DFT results

According to r2SCAN, Au1 Ba1 Si3 Y1 (Fmmm, orthorhombic) has an interband ε2 (3 eV) of 12 and an interband ε2 (5 eV) of 8.2.
At the r2SCAN level, Au4 Ca2 Ga3 Zn1 (P-4m2, tetragonal) shows an interband ε2 (0.5 eV) of 108, an interband ε2 (0.75 eV) of 52, an interband ε2 (1 eV) of 31, an interband ε2 (1.25 eV) of 20, an interband ε2 (1.5 eV) of 16 and an interband ε2 (2 eV) of 16.